compound & space group & theory & calculated lowest direct bandgap [eV] \\
\hline
Hf3 O8 Si1 & P-43m & r2SCAN-L & 4.503 \\